DFT results

## Y(0001)/TaN-terminated Ta2N(10−11)
r2SCAN+rVV10 results
interfacial separation: 1.80 Å

## Pd(111) on TaN-ended Ta2N(11−21) (ε-Fe2N structure)
r2SCAN+rVV10 results
interfacial separation: 2.10 Å

## Na(110)/ThO2(111)
r2SCAN+rVV10 results
interfacial separation: 2.48 Å

## TiN(001)/CaF2(111)
r2SCAN+rVV10 results
interfacial separation: 2.13 Å

## RuAl(110)/ZrSi(210)
r2SCAN+rVV10 results
interfacial separation: 1.92 Å

## Pt(001)/BeAl2O4(101)
r2SCAN+rVV10 results
interfacial separation: 1.23 Å

## W(110)/VC(110)
r2SCAN+rVV10 results
interfacial separation: 1.52 Å

## Cr(110)/ReO3(110)
r2SCAN+rVV10 results
interfacial separation: 0.91 Å

## Ir(001)/CaF2(110)
r2SCAN+rVV10 results
interfacial separation: 2.30 Å

## Ca(001)/tungsten carbide-structured TaN(10−10)
r2SCAN+rVV10 results
interfacial separation: 2.16 Å

## Cr(110)/Mg-terminated KMgF3(001)
r2SCAN+rVV10 results
interfacial separation: 2.40 Å

## Sn(100)/CeO2(111)
r2SCAN+rVV10 results
interfacial separation: 2.32 Å